Simulation summary

Q: What does r²SCAN+SOC give for In at the Ag position in Sr7Ag3 in P63mc (1-in-12 replacement) (remark: doubtful: it includes the strain energy of another functional's geometry)?
A: The substitution energy E_sub is -0.4 eV.

Task: estimate the PBEsol result for Sb at the Ge position (next to 2 C and 2 Ge) in Ge4SiC in I-4m2 (1-in-20 replacement).
Answer: substitution energy E_sub 0.6 eV